ZnBeSi2N4 (I-4, #82) / r2SCAN / ΔH_f: -1.1 eV atom⁻¹